amorphous InGaZnO4 generated with a cooling rate of 3 K/ps, O atom (bonded to 1 Ga and 2 Zn; 3.85 Å from the defect) at interstitial H (charge +1; as a hydroxyl; nearest metals In at 2.3 Å, Zn at 2.4 Å, Zn at 2.4 Å, Ga at 2.7 Å and In at 2.8 Å) / r²SCAN (remark: such values missed their lab check; a learned potential made the glass; includes a lasting rearrangement of the glass; the sign means little, as η is near 1) / NQCC C_Q for ¹⁷O: 4.37 MHz / electric-field-gradient (EFG) asymmetry η: 0.98